KLaTi2O6 [I-42m] by MACE-MPA-0+D3(BJ) (machine-learned potential) → enthalpy of formation -3.25 eV atom⁻¹
orthorhombic Bi2CoAlO6 [Pmm2], neutral O vacancy (next to 2 Al), pure-element reservoirs, 30-atom supercell by r2SCAN+rVV10 (remark: not the ground state; doubtful: it includes the strain energy of another functional's geometry) → defect formation energy 2.95 eV